Computed values

| Formula | Case | Functional | Remark | Result |
|---|---|---|---|---|
| loss of one Cl atom from adsorbed RhCl2 to the Rh(111) surface, leaving RhCl* and Cl*, at a silicon precoverage of 15.9 atoms per nm² | periodic surface cell of 1.01 square nanometres | RPBE//rev-vdW-DF2 | a bond is so stretched that an adsorbate may be little more than its pieces | energy barrier for the surface reaction from the adsorbed initial state 0.30 eV |
| gas-phase dissociative electron attachment e⁻ + ZrCl3(StBu) → ZrCl2(StBu) + Cl⁻ | - | ωB97M-V//ωB97X-D3(BJ) | not checked against measurements | thermodynamic threshold energy at 0 K 1.37 eV |
| amorphous carbon-doped silicon oxide (SiCOH) with a methyl/Si molar ratio of one third (represented by Si30C10O55H30) | one HCl molecule | transition-state theory on r²SCAN on r²SCAN+rVV10 geometries | not checked against measurements; the glass is a bond-switching model; uncertain by an order of magnitude or more; a real film may be far more permeable; in some cells one of the path's saddles is unconfirmed, so the barrier may be too low, or the top is approximate, as no saddle converged, or what the saddle joins is unconfirmed, or a lower path may be missing | log10 of the permeability coefficient in mol/(m·s·Pa) at infinite dilution and 200 °C, median over 5 simulation cells -22.6; log10 of the permeability coefficient in mol/(m·s·Pa) at infinite dilution and 400 °C, median over 5 simulation cells -20.3 |
| gaseous Y(SiH3)3 | - | PBE0-D3(BJ) | - | central-atom-to-ligand Y-Si distance 2.882 Å; q_IAO of the central Y 1.21 e; QTAIM charge on the central Y 1.81 e |
| gaseous SeH(OiPr) | name: hydrido(isopropoxo)selenium | ωB97M-V//ωB97X-D3(BJ) | - | O 2p character of the added electron's orbital in the geometry-optimised anion 60 %; Se 4p character of the added electron's orbital in the geometry-optimised anion 28 %; C 2p character of the added electron's orbital in the geometry-optimised anion 4 %; rms radius of the added electron's orbital at the anion equilibrium geometry 1.9 Å |
| sinoite (disilicon dinitride oxide) | N antisite on the O site, charge 0, spin 1/2, about Cs symmetry, nucleus: Si with 1 O at 1.62 Å and 3 N at 1.72 to 1.73 Å, 3.87 Å from the atom with the most spin, mean of 2 alike | PBEsol on HSE06 geometries | the isotropic part lacks core polarization | A_iso(²⁹Si) 1.66 MHz; axial spin-dipolar term b of the ²⁹Si A-tensor (A∥ = a_iso + 2b) -0.31 MHz |
| gas-phase reaction AlMe2(OEt) → AlMe(OEt) + Me | - | PBE0-D3(BJ) | not checked against measurements | BDE at 298 K 331.6 kJ/mol; entropy change of the reaction at 298 K and 1 bar 150 J/(mol K) |
| the gas-phase dissociative ionization e⁻ + PdCl2 → PdCl + Cl⁺ + 2 e⁻ | - | PBE0-D3(BJ)//ωB97X-D3(BJ) | not checked against measurements | thermodynamic threshold energy at 0 K 15.34 eV |